Computed values

| Compound | Symmetry | System | Method | Remark | Result |
|---|---|---|---|---|---|
| MgYAlGe2 | P3m1 | As substituting for Ge (next to 1 Al, 3 Mg and 3 Y), 1 in 12 | r²SCAN | - | lattice parameter along the a axis 4.259 Å; c 6.905 Å; mean dopant-site bond length (CN = 7) 2.795 Å; ΔV_atom/V_atom -0.278 % |
| TiV5Pd2 | P-4m2, No. 115 | Sc(Ti) center, 1/4 substitution | r²SCAN | - | lattice parameter along the a axis 4.822 Å; c 4.859 Å; mean dopant-site bond length (CN = 14) 2.846 Å; ΔV_atom/V_atom 0.896 % |
| Ni5InP | P4/mmm, No. 123 | S(P) center, 1/4 substitution | r²SCAN | - | lattice parameter along the a axis 3.653 Å; c 6.368 Å; mean dopant-site bond length (CN = 8) 2.223 Å; ΔV_atom/V_atom 0.044 % |
| hP12-tungsten diboride | - | Ga(B) center (site 2 of 3), 1/32 substitution | r²SCAN | - | lattice parameter along the a axis 3.038 Å; c 14.07 Å; mean dopant-site bond length (CN = 3) 1.914 Å; ΔV_atom/V_atom 2.647 % |
| HfZrSeTe3 | Cm | Sb substituting for Te (site 2 of 3), 1 in 18 | r²SCAN+D3(BJ) | - | lattice parameter along the a axis 14.88 Å; lattice parameter b 3.915 Å; c 6.795 Å; mean dopant-site bond length (CN = 3) 2.858 Å; ΔV_atom/V_atom -1.042 % |
| TaRhP | Pnma, No. 62 | Sb(P) center, 1/8 substitution | r²SCAN | - | lattice parameter along the a axis 6.394 Å; lattice parameter b 3.746 Å; c 7.297 Å; mean dopant-site bond length (CN = 9) 2.720 Å; ΔV_atom/V_atom 3.546 % |
| YSeO3F | P21/m | - | HSE06 | - | lattice parameter along the a axis 4.393 Å; lattice parameter b 7.010 Å; c 6.565 Å; ρ 3.875 g/cm^3; mean nearest-neighbor separation 1.852 Å; angle β between the conventional lattice vectors a and c 95.29 deg |
| PuPd2Si2 | I4/mmm, No. 139 | - | GGA-PBEsol | not the ground state | lattice parameter along the a axis 4.041 Å; c 10.17 Å; ρ 10.26 g/cm^3; mean nearest-neighbor separation 2.522 Å; shortest interatomic distance 2.313 Å |
| bixbyite indium oxide | - | Bi(In) center (site 1 of 2), 1/16 substitution | r²SCAN | - | lattice parameter along the a axis 10.22 Å; mean dopant-site bond length (CN = 6) 2.333 Å; ΔV_atom/V_atom 1.769 % |
| Fe13Co2Pt | P4/mmm, No. 123 | Ni(Fe) center (site 4 of 4), 7.69% Ni substitution | r²SCAN | - | lattice parameter along the a axis 5.749 Å; c 5.769 Å; mean dopant-site bond length (CN = 8) 2.514 Å; ΔV_atom/V_atom 0.077 % |
| Ga3PSb2 | P3m1 | - | GGA-PBEsol | - | lattice parameter along the a axis 4.170 Å; c 10.23 Å |
| BaCuSeF | P4/nmm, No. 129 | Cl(F) center, 1/8 substitution | r²SCAN | - | lattice parameter along the a axis 4.260 Å; c 9.266 Å; mean dopant-site bond length (CN = 4) 2.873 Å; ΔV_atom/V_atom 2.890 % |